Computed values

Cr2MoCo5 (Cmmm) by PET-OMat-S (machine-learned potential) (remark: doubtful: the cell and its end members may not have kept one structure) → energy of mixing from Cr3Co5 and Mo3Co5 in the Cmmm structure 26.96 meV/atom